Computed values

- In4Al2P3Sb3 (Cm): DFT-PBEsol (remark: doubtful: the gap is so narrow that the bands may be crossed or inverted) calculated E_g^dir 0.135 eV
- Y3Sc2InN6 (Cm), -2.25% biaxial strain in the (010) plane: DFT (LDA) calculated E_g^dir 0.828 eV
- galena (lead(II) sulfide): GW (G0W0 from PBE) calculated E_g^dir 0.602 eV [lab value: smallest direct gap = 0.41 eV (rocksalt, 300 K, direct)]
- WVSb2 (P-6m2): MACE-MPA-0 (machine-learned potential) (remark: doubtful: it relaxed to a cell whose proportions differ from the given one's by over 8%) stiffness matrix element C44 87.85 GPa, isotropic Poisson ratio (VRH) 0.293, longitudinal sound velocity v_l (polycrystalline) 3.898 km s⁻¹, isotropic aggregate V_S 2.109 km s⁻¹, θ_D^el 261.1 K
- W7Re (C2/m, No. 12): DFT-r2SCAN density of states N(E) averaged over approximately E_F ± 0.2 eV 0.538 states/eV per atom
- ordered InGa0.5Al0.5O3 (R3, No. 146): DFT-PBE calculated electronic band gap 2.26 eV
- Pt2Si3 (P6_3/mmc, No. 194): MACE-MPA-0 (machine-learned potential) volume per atom 16.0 Å^3/atom
- Ni2GeSi (Pmm2): DFT-PBE density of states N(E) averaged over approximately E_F ± 0.2 eV 0.323 states/eV per atom, Fermi velocity averaged over the Fermi surface 5.716 10⁵ m/s
- ordered In0.5Ga1.5O3 (R3, No. 146), +1.2% axial strain in the [0001] direction: HSE06@PBE calculated electronic band gap 3.38 eV [lab value: In0.5Ga1.5O3 (alloy): band gap = 4.55 eV (film)]
- Zr6CN3 (R3, No. 146): revPBE density of states N(E) averaged over approximately E_F ± 0.2 eV 0.621 states/eV per atom
- TmY2Co13C2 (P6/mmm, No. 191): DFT-PBE unit cell dimension a 4.965 Å, c-axis lattice parameter 10.59 Å
- TlGaSSe (P-6m2, No. 187): SevenNet-l3i5+D3(BJ) (machine-learned potential) (remark: doubtful: it relaxed to a cell whose proportions differ from the given one's by over 8%) E_f -0.36 eV atom⁻¹